First-principles data

reaction Ru(cymene)(chd)* → Ru(cyclo[CH2CHCHCHCHCH])(cymene)* + H* on Ru(0001), chd: 1,3-cyclohexadiene, cymene: p-cymene
functional: r2SCAN+rVV10//rev-vdW-DF2
remark: the same calculation in rev-vdW-DF2 missed its lab check
forward activation barrier from the adsorbed reactant: 0.90 eV
apparent activation energy relative to the gas-phase reactant: -1.44 eV

O-transfer step from adsorbed MoO3 to the Mo(111) surface, MoO3* → MoO2* + O*
functional: r2SCAN+rVV10//rev-vdW-DF2
remark: the same calculation in rev-vdW-DF2 missed its lab check
forward activation barrier from the adsorbed reactant: 0.75 eV
apparent activation energy relative to the gas-phase reactant: -7.61 eV